Computed values

compound  space group  case  theory  result
Pt3NiRh3  Cmcm  -  PBEsol+DMFT  maximum dynamically screened moment of a d shell in the paramagnetic state 0.349 μB; maximum equal-time d-shell moment 1.316 μB; quasiparticle mass enhancement 1/Z 1.380
NiPd4Fe4  I4/mmm  -  PBEsol+DMFT  maximum dynamically screened moment of a d shell in the paramagnetic state 2.697 μB; maximum equal-time d-shell moment 2.876 μB
MnLi2Br5  Cm  nickel substitutional on manganese (Ni_Mn), 1/4 substitution  PBEsol+DMFT  maximum dynamically screened moment of a d shell in the paramagnetic state 4.187 μB; maximum equal-time d-shell moment 4.276 μB
Ta3W2Fe  P4/mmm  Os substituting for Fe, 1 in 4  PBEsol+DMFT  maximum dynamically screened moment of a d shell in the paramagnetic state 0.633 μB; maximum equal-time d-shell moment 1.865 μB
CuPt2Mo  P4/mmm  (110)-oriented surface, film 5.8 angstroms in thickness  PBEsol+DMFT  maximum dynamically screened moment of a d shell in the paramagnetic state 0.278 μB; maximum equal-time d-shell moment 1.845 μB; quasiparticle mass enhancement 1/Z 1.098
V2W2S7Se  Cm  neutral missing tungsten atom (Va_W) (next to 5 S and 1 Se), 24 atoms per supercell  PBEsol+DMFT  maximum dynamically screened moment of a d shell in the paramagnetic state 0.484 μB; maximum equal-time d-shell moment 1.816 μB
MnFe2Ga  Immm  -  PBEsol+DMFT  maximum dynamically screened moment of a d shell in the paramagnetic state 2.858 μB; maximum equal-time d-shell moment 3.205 μB
IrFe3Sc2  R-3m  -  PBEsol+DMFT  maximum dynamically screened moment of a d shell in the paramagnetic state 1.086 μB; maximum equal-time d-shell moment 2.058 μB